SrBiO2Br(100) slab (space group Cmcm, No. 63), 11.7 Å film
functional: PBE
surface energy: 0.8 J/m2

half-Heusler NiMnSb (space group F-43m), (110) surface, 4.2 Å film
functional: PBE
density of states within about 0.2 eV of the Fermi level: 0.663 states/eV per atom
spin polarisation near the Fermi level: 63.79 %
largest spin moment on one atom: 3.799 μB

Sc2GaAlN4(11-20) slab (space group P3m1, No. 156), 8.3 Å film
functional: HSEsol
electron affinity: 2.0 eV

WMoSi4(001) slab (space group I4_1/amd, No. 141), 3.9 Å film
functional: MACE-MPA-0 (machine-learned potential)
surface energy: 2.2 J/m2

Ti2Co2NiSi4(11-20) slab (space group P3m1, No. 156), 7.5 Å film
functional: PBEsol
work function: 4.3 eV

VCo2NiSi2 (space group P21/m)
functional: PBEsol
shortest distance between two atoms: 2.204 Å

AuCuSn2 (space group P3m1), Li substituting for Cu (site 3 of 3), 1 in 9
functional: PBEsol
density of states within about 0.4 eV of the Fermi level: 0.326 states/eV per atom

Sb3GaSeS3Te2 (space group Cm, No. 8), freestanding sheet, 1 layer
functional: r²SCAN+D4
calculated band gap: 0.7 eV

PdNb2S6, freestanding sheet
functional: PW91
remark: doubtful: it includes the strain energy of another functional's geometry
formation energy: -0.8 eV/atom

Si5Ge2CSn2 (space group Imm2, No. 44)
functional: PBE
remark: doubtful: it includes the strain energy of another functional's geometry
formation energy: 0.3 eV/atom

AgHF2 (space group R-3m), neutral Ag vacancy, 52-atom cell
functional: PBE
net spin moment of the cell: 1 μB
largest spin moment on one atom: 0.076 μB

GeSc2S4 (space group I-4m2, No. 119)
functional: PBE
formation energy: -1.3 eV/atom

MoSSe (space group P63mc), sheet, 3 layers
functional: optB88-vdW
calculated smallest direct gap: 0.462 eV

LiF, neutral Li vacancy, 32-atom cell
functional: PBE+D3(BJ)
net spin moment of the cell: 1 μB
largest spin moment on one atom: 0.096 μB

Hf3ZrSe5S3, freestanding sheet
functional: rev-vdW-DF2
mean electron effective mass: 0.32 m_e

InGaAlAs3 (space group Pmm2, No. 25), Sn atom occupying an Al lattice site, 1 in 4
functional: SevenNet-0 (machine-learned potential)
substitution energy: 1.0 eV

In2Al2Se5S (space group C2)
functional: PBEsol
remark: doubtful: the gap is so narrow that the bands may be inverted
mean electron effective mass: 0.06 m_e

Al2PAs (space group R3m, No. 160)
functional: MACE-MPA-0 (machine-learned potential)
shear modulus (Hill average): 39.02 GPa
Young's modulus (Hill average): 102.4 GPa
elastic constant C11: 152.0 GPa
elastic constant C12: 64.47 GPa
elastic constant C13: 55.80 GPa
elastic constant C33: 162.4 GPa

PtCuAl4 (space group P4/mmm, No. 123), Co atom occupying a Cu lattice site, 1 in 4
functional: PBEsol
lattice constant a: 4.099 Å
lattice constant c: 5.822 Å
mean distance from the doped site to its 8 nearest neighbours: 2.422 Å
change in volume per atom: -0.851 %

pyrite-type NiP2(001) slab, 13.5 Å film
functional: WC
calculated band gap: 0.0 eV
lab value: bulk NiP2 (C2/c): optical gap = 0.73 eV (300 K, direct)

cubic Li3Sb(110) slab, 11.5 Å film
functional: HSE06@PBE
calculated band gap: 1.4 eV
lab value: bulk Li3Sb (β, Fm-3m): band gap = 1.25 eV

SnSiO4 (space group Pmn2_1, No. 31)
functional: PBE0@PBE
calculated smallest direct gap: 4.612 eV

AlBN2(010) slab (space group Cm, No. 8), 6.8 Å film
functional: HSE06@PBE
calculated band gap: 3.1 eV

Sb2SeTe2 (space group Pm), sheet, 1 layer
functional: LDA
remark: doubtful
ionization energy: 5.0 eV